DFT results

Task: estimate the r2SCAN+U result for the cerium molybdenum fluoride CeMoF<sub>6</sub> (P312).
Answer: valence band edge splitting ΔE<sub>v</sub> between spin channels 4.56 eV and onset of opposite-spin states above the bottom of the conduction band 0.81 eV

Q: What does r2SCAN shifted to the HSE06 gap give for AuPtSbO<sub>6</sub> (C2/c)?
A: The calculated optical absorption onset relative to E<sub>g</sub> is 0.09 eV, the lowest photon energy with direct absorption coefficient α<sub>dir</sub> ≥ 10 μm⁻¹ is 2.08 eV, the coefficient of direct absorption for 589 nm light is 12 per μm and the theoretical maximum power conversion efficiency of a 0.5 μm thick solar cell from direct absorption is 30.2 %.

Q: What does r²SCAN give for the magnesium iridium oxide MgIr<sub>2</sub>O<sub>6</sub> (P4<sub>2</sub>/mnm)?
A: The Ir-site V<sub>zz</sub> is -18.9 ×10²¹ V/m² and the asymmetry parameter of the electric field gradient at Ir is 0.92.

Task: estimate the HSE06 result for tetragonal magnesium silicon arsenide (001)/cubic gallium arsenide (100), coincidence cell 2 (remark: not checked against measurements).
Answer: conduction band offset of MgSiAs<sub>2</sub> with respect to GaAs 0.13 eV

Task: estimate the r2SCAN+SOC result for the scandium manganese carbide Sc<sub>5</sub>Mn<sub>2</sub>C<sub>7</sub> (Cmmm).
Answer: magnetic anisotropy energy (MAE) 0.035 meV per magnetic atom

Task: estimate the r²SCAN result for Pt<sub>2</sub>HfAl intermetallic (P6<sub>3</sub>/mmc).
Answer: Pt-site V<sub>zz</sub> -13.4 ×10²¹ V/m² and asymmetry parameter of the electric field gradient at Pt 0.00

Q: What does r²SCAN give for amorphous W68Ta21Si11 (remark: a learned potential made the glass)?
A: The E-modulus is 180.762 GPa.

Q: What does r2SCAN+rVV10 give for the 197Au Mössbauer spectrum of Y6AuTe3Se2 (C2/m)?
A: The quadrupole splitting ΔE<sub>Q</sub> of Au is 0.35 mm/s.

Task: estimate the r²SCAN result for AlBaSiH (P3m1).
Answer: electron effective mass including polaronic renormalisation 0.46 mₑ and polaron effective mass m<sub>p</sub>* (holes) 0.89 mₑ

Q: What does r²SCAN give for La<sub>5</sub>PtAg<sub>4</sub> intermetallic (P4/mmm)?
A: The Pt-site V<sub>zz</sub> is -1.85 ×10²¹ V/m² and the asymmetry parameter of the electric field gradient at Pt is 0.00.

Task: estimate the r²SCAN result for Cu<sub>2</sub>As<sub>2</sub>O<sub>7</sub> (C2/c) (temperature: 300 K).
Answer: phononic part of the thermal conductivity for heat flow along the crystallographic a axis 1.8 W/mK, phonon thermal conductivity along b 2.7 W/mK and c-axis phonon thermal conductivity k<sub>ph</sub> 2.3 W/mK

Q: What does r²SCAN give for Ti<sub>2</sub>Y<sub>2</sub>O<sub>5</sub>S<sub>2</sub> (I4/mmm)?
A: The Y RMS displacement per axis at 298 K is 0.068 Å, the Ti RMS displacement per axis at 298 K is 0.063 Å, the O RMS displacement per axis at 298 K is 0.083 Å and the S RMS displacement per axis at 298 K is 0.074 Å.